Task: estimate the DFT-r2SCAN result for SrAgAu2Ga2 (No. 164).
Answer: plasma frequency 5.87 eV, root-mean-square Fermi velocity 8.75 ×10⁵ m/s, product of electrical resistivity ρ and carrier mean free path λ 13.5 ×10⁻¹⁶ Ω m², lowest plasma frequency ωp 3.00 eV, Drude plasma energy (maximum over directions) 6.87 eV and ρ0λ along the best axis 10.4 ×10⁻¹⁶ Ω m²

Task: estimate the DFT-r2SCAN result for Mg2NiRh (P4/mmm).
Answer: plasma frequency 5.21 eV, root-mean-square Fermi velocity 6.37 ×10⁵ m/s, product of electrical resistivity ρ and carrier mean free path λ 13.0 ×10⁻¹⁶ Ω m², lowest plasma frequency ωp 4.82 eV, Drude plasma energy (maximum over directions) 5.40 eV and ρ0λ along the best axis 11.8 ×10⁻¹⁶ Ω m²

Task: estimate the DFT-r2SCAN result for HfPd2Zn3 (No. 191).
Answer: plasma frequency 5.13 eV, root-mean-square Fermi velocity 5.23 ×10⁵ m/s, product of electrical resistivity ρ and carrier mean free path λ 11.0 ×10⁻¹⁶ Ω m², lowest plasma frequency ωp 4.56 eV, Drude plasma energy (maximum over directions) 6.12 eV and ρ0λ along the best axis 8.57 ×10⁻¹⁶ Ω m²

Task: estimate the DFT-r2SCAN result for CrRu3Si2 (No. 123).
Answer: plasma frequency 4.15 eV, root-mean-square Fermi velocity 4.39 ×10⁵ m/s, product of electrical resistivity ρ and carrier mean free path λ 16.4 ×10⁻¹⁶ Ω m², lowest plasma frequency ωp 2.67 eV, Drude plasma energy (maximum over directions) 4.71 eV and ρ0λ along the best axis 12.6 ×10⁻¹⁶ Ω m²

Task: estimate the DFT-r2SCAN result for MnPd15Sb4 (No. 123).
Answer: plasma frequency 2.89 eV, root-mean-square Fermi velocity 3.62 ×10⁵ m/s, product of electrical resistivity ρ and carrier mean free path λ 23.1 ×10⁻¹⁶ Ω m², lowest plasma frequency ωp 2.24 eV, Drude plasma energy (maximum over directions) 3.17 eV and ρ0λ along the best axis 19.0 ×10⁻¹⁶ Ω m²

Task: estimate the DFT-r2SCAN result for Sc2CoRu (No. 225).
Answer: plasma frequency 3.91 eV, root-mean-square Fermi velocity 3.57 ×10⁵ m/s and product of electrical resistivity ρ and carrier mean free path λ 12.5 ×10⁻¹⁶ Ω m²

Q: What does DFT-r2SCAN give for Ag3Ga2Sn2 (No. 2)?
A: The plasma frequency is 6.50 eV, the root-mean-square Fermi velocity is 10.1 ×10⁵ m/s, the product of electrical resistivity ρ and carrier mean free path λ is 12.4 ×10⁻¹⁶ Ω m², the lowest plasma frequency ωp is 5.05 eV, the Drude plasma energy (maximum over directions) is 7.33 eV and the ρ0λ along the best axis is 10.4 ×10⁻¹⁶ Ω m².

Task: estimate the DFT-r2SCAN result for Ca8PdPt5 (No. 82).
Answer: plasma frequency 3.06 eV, root-mean-square Fermi velocity 5.18 ×10⁵ m/s, product of electrical resistivity ρ and carrier mean free path λ 28.6 ×10⁻¹⁶ Ω m², lowest plasma frequency ωp 3.01 eV, Drude plasma energy (maximum over directions) 3.08 eV and ρ0λ along the best axis 28.2 ×10⁻¹⁶ Ω m²

Q: What does DFT-r2SCAN give for Sc2Pd4Au3 (C2/m)?
A: The plasma frequency is 3.89 eV, the root-mean-square Fermi velocity is 4.56 ×10⁵ m/s, the product of electrical resistivity ρ and carrier mean free path λ is 16.0 ×10⁻¹⁶ Ω m², the lowest plasma frequency ωp is 3.38 eV, the Drude plasma energy (maximum over directions) is 4.55 eV and the ρ0λ along the best axis is 12.2 ×10⁻¹⁶ Ω m².

Q: What does r2SCAN+rVV10 give for BaTaP (No. 129)?
A: The plasma frequency is 2.51 eV, the root-mean-square Fermi velocity is 4.86 ×10⁵ m/s, the product of electrical resistivity ρ and carrier mean free path λ is 41.6 ×10⁻¹⁶ Ω m², the lowest plasma frequency ωp is 1.34 eV, the Drude plasma energy (maximum over directions) is 2.92 eV and the ρ0λ along the best axis is 32.2 ×10⁻¹⁶ Ω m².

Q: What does r2SCAN+U give for Ba4TiNb3O12 (No. 229)?
A: The plasma frequency is 4.03 eV, the root-mean-square Fermi velocity is 5.86 ×10⁵ m/s and the product of electrical resistivity ρ and carrier mean free path λ is 17.8 ×10⁻¹⁶ Ω m².

Task: estimate the DFT-r2SCAN result for Mo5MnRh6 (Cmmm).
Answer: plasma frequency 4.66 eV, root-mean-square Fermi velocity 4.63 ×10⁵ m/s, product of electrical resistivity ρ and carrier mean free path λ 11.3 ×10⁻¹⁶ Ω m², lowest plasma frequency ωp 4.35 eV, Drude plasma energy (maximum over directions) 5.21 eV and ρ0λ along the best axis 8.76 ×10⁻¹⁶ Ω m²

Task: estimate the DFT-r2SCAN result for ErGa6 (No. 125).
Answer: plasma frequency 4.65 eV, root-mean-square Fermi velocity 9.96 ×10⁵ m/s, product of electrical resistivity ρ and carrier mean free path λ 24.7 ×10⁻¹⁶ Ω m², lowest plasma frequency ωp 3.45 eV, Drude plasma energy (maximum over directions) 5.14 eV and ρ0λ along the best axis 21.1 ×10⁻¹⁶ Ω m²

Q: What does DFT-r2SCAN give for Ta3Nb (Fm-3m)?
A: The plasma frequency is 8.74 eV, the root-mean-square Fermi velocity is 6.48 ×10⁵ m/s and the product of electrical resistivity ρ and carrier mean free path λ is 4.33 ×10⁻¹⁶ Ω m².

Q: What does DFT-r2SCAN give for Y2CoB6 (Pbam)?
A: The plasma frequency is 2.11 eV, the root-mean-square Fermi velocity is 2.92 ×10⁵ m/s, the product of electrical resistivity ρ and carrier mean free path λ is 35.1 ×10⁻¹⁶ Ω m², the lowest plasma frequency ωp is 0.81 eV, the Drude plasma energy (maximum over directions) is 3.13 eV and the ρ0λ along the best axis is 17.2 ×10⁻¹⁶ Ω m².

Q: What does DFT-r2SCAN give for Fe14IrGa (Cmmm)?
A: The plasma frequency is 4.46 eV, the root-mean-square Fermi velocity is 4.34 ×10⁵ m/s, the product of electrical resistivity ρ and carrier mean free path λ is 13.6 ×10⁻¹⁶ Ω m², the lowest plasma frequency ωp is 4.08 eV, the Drude plasma energy (maximum over directions) is 4.92 eV and the ρ0λ along the best axis is 10.6 ×10⁻¹⁶ Ω m².

Q: What does DFT-r2SCAN give for Zr6C2N (No. 162)?
A: The plasma frequency is 3.15 eV, the root-mean-square Fermi velocity is 3.12 ×10⁵ m/s, the product of electrical resistivity ρ and carrier mean free path λ is 17.1 ×10⁻¹⁶ Ω m², the lowest plasma frequency ωp is 2.67 eV, the Drude plasma energy (maximum over directions) is 3.36 eV and the ρ0λ along the best axis is 15.7 ×10⁻¹⁶ Ω m².

Q: What does DFT-r2SCAN give for LaPd2Al (No. 194)?
A: The plasma frequency is 4.78 eV, the root-mean-square Fermi velocity is 5.95 ×10⁵ m/s, the product of electrical resistivity ρ and carrier mean free path λ is 13.5 ×10⁻¹⁶ Ω m², the lowest plasma frequency ωp is 3.59 eV, the Drude plasma energy (maximum over directions) is 5.28 eV and the ρ0λ along the best axis is 11.7 ×10⁻¹⁶ Ω m².

Task: estimate the DFT-r2SCAN result for CaAu11Si (No. 12).
Answer: plasma frequency 4.90 eV, root-mean-square Fermi velocity 7.65 ×10⁵ m/s, product of electrical resistivity ρ and carrier mean free path λ 16.5 ×10⁻¹⁶ Ω m², lowest plasma frequency ωp 4.68 eV, Drude plasma energy (maximum over directions) 5.08 eV and ρ0λ along the best axis 15.8 ×10⁻¹⁶ Ω m²

Task: estimate the DFT-r2SCAN result for Sr5Ga2Sb (No. 140).
Answer: plasma frequency 1.72 eV, root-mean-square Fermi velocity 3.22 ×10⁵ m/s, product of electrical resistivity ρ and carrier mean free path λ 58.6 ×10⁻¹⁶ Ω m², lowest plasma frequency ωp 1.47 eV, Drude plasma energy (maximum over directions) 1.83 eV and ρ0λ along the best axis 50.6 ×10⁻¹⁶ Ω m²

Q: What does DFT-r2SCAN give for CoRuRh2 (P4/mmm)?
A: The plasma frequency is 6.80 eV, the root-mean-square Fermi velocity is 5.14 ×10⁵ m/s, the product of electrical resistivity ρ and carrier mean free path λ is 5.86 ×10⁻¹⁶ Ω m², the lowest plasma frequency ωp is 5.76 eV, the Drude plasma energy (maximum over directions) is 7.26 eV and the ρ0λ along the best axis is 5.19 ×10⁻¹⁶ Ω m².

Task: estimate the DFT-r2SCAN result for Rb4LiCd3F12 (No. 229).
Answer: plasma frequency 1.17 eV, root-mean-square Fermi velocity 1.75 ×10⁵ m/s, product of electrical resistivity ρ and carrier mean free path λ 66.7 ×10⁻¹⁶ Ω m² and charge-current spin polarization Pj -100 %

Q: What does DFT-r2SCAN give for Sr2RuZnN (No. 123)?
A: The plasma frequency is 4.73 eV, the root-mean-square Fermi velocity is 6.41 ×10⁵ m/s, the product of electrical resistivity ρ and carrier mean free path λ is 14.6 ×10⁻¹⁶ Ω m², the lowest plasma frequency ωp is 3.61 eV, the Drude plasma energy (maximum over directions) is 6.40 eV and the ρ0λ along the best axis is 8.64 ×10⁻¹⁶ Ω m².

Q: What does DFT-r2SCAN give for Ba5Al2Si7 (No. 12)?
A: The plasma frequency is 1.34 eV, the root-mean-square Fermi velocity is 2.40 ×10⁵ m/s, the product of electrical resistivity ρ and carrier mean free path λ is 70.8 ×10⁻¹⁶ Ω m², the lowest plasma frequency ωp is 0.99 eV, the Drude plasma energy (maximum over directions) is 1.63 eV and the ρ0λ along the best axis is 54.5 ×10⁻¹⁶ Ω m².

Task: estimate the DFT-r2SCAN result for Ba4Pd2Au (No. 122).
Answer: plasma frequency 2.42 eV, root-mean-square Fermi velocity 3.72 ×10⁵ m/s and product of electrical resistivity ρ and carrier mean free path λ 33.5 ×10⁻¹⁶ Ω m²

Q: What does DFT-r2SCAN give for Mn2Fe3Al3 (Immm)?
A: The plasma frequency is 2.24 eV, the root-mean-square Fermi velocity is 2.26 ×10⁵ m/s, the product of electrical resistivity ρ and carrier mean free path λ is 24.3 ×10⁻¹⁶ Ω m², the lowest plasma frequency ωp is 1.63 eV, the Drude plasma energy (maximum over directions) is 2.91 eV and the ρ0λ along the best axis is 15.3 ×10⁻¹⁶ Ω m².

Task: estimate the DFT-r2SCAN result for Ca4Mg3In2 (P-3m1).
Answer: plasma frequency 3.32 eV, root-mean-square Fermi velocity 4.54 ×10⁵ m/s, product of electrical resistivity ρ and carrier mean free path λ 21.5 ×10⁻¹⁶ Ω m², lowest plasma frequency ωp 3.07 eV, Drude plasma energy (maximum over directions) 3.79 eV and ρ0λ along the best axis 16.6 ×10⁻¹⁶ Ω m²

Task: estimate the DFT-r2SCAN result for MnNi4Ge (No. 12).
Answer: plasma frequency 3.07 eV, root-mean-square Fermi velocity 2.97 ×10⁵ m/s, product of electrical resistivity ρ and carrier mean free path λ 16.8 ×10⁻¹⁶ Ω m², lowest plasma frequency ωp 2.21 eV, Drude plasma energy (maximum over directions) 3.58 eV and ρ0λ along the best axis 12.5 ×10⁻¹⁶ Ω m²

Q: What does DFT-r2SCAN give for NiRh5Se8 (No. 216)?
A: The plasma frequency is 2.30 eV, the root-mean-square Fermi velocity is 2.47 ×10⁵ m/s and the product of electrical resistivity ρ and carrier mean free path λ is 26.6 ×10⁻¹⁶ Ω m².

Q: What does DFT-r2SCAN give for La3Zn8Al3 (No. 71)?
A: The plasma frequency is 3.35 eV, the root-mean-square Fermi velocity is 3.95 ×10⁵ m/s, the product of electrical resistivity ρ and carrier mean free path λ is 19.0 ×10⁻¹⁶ Ω m², the lowest plasma frequency ωp is 2.75 eV, the Drude plasma energy (maximum over directions) is 3.81 eV and the ρ0λ along the best axis is 14.7 ×10⁻¹⁶ Ω m².

Task: estimate the DFT-r2SCAN result for Y2Ni3Ga6 (No. 189).
Answer: plasma frequency 3.45 eV, root-mean-square Fermi velocity 3.92 ×10⁵ m/s, product of electrical resistivity ρ and carrier mean free path λ 17.9 ×10⁻¹⁶ Ω m², lowest plasma frequency ωp 2.82 eV, Drude plasma energy (maximum over directions) 4.46 eV and ρ0λ along the best axis 11.1 ×10⁻¹⁶ Ω m²

Q: What does DFT-r2SCAN give for VNi6Rh (No. 38)?
A: The plasma frequency is 3.33 eV, the root-mean-square Fermi velocity is 1.95 ×10⁵ m/s, the product of electrical resistivity ρ and carrier mean free path λ is 10.3 ×10⁻¹⁶ Ω m², the lowest plasma frequency ωp is 3.27 eV, the Drude plasma energy (maximum over directions) is 3.39 eV and the ρ0λ along the best axis is 9.74 ×10⁻¹⁶ Ω m².